AlTi₂C MAX phase, Sn on the Ti site, substituted fraction x = 1/16
functional: r²SCAN
substitution energy E_sub: 3.75 eV

Zn₂HgS₃ (space group No. 4), Ag on the Hg site, substituted fraction x = 1/4
functional: GGA-PBEsol
substitution energy E_sub: 0.75 eV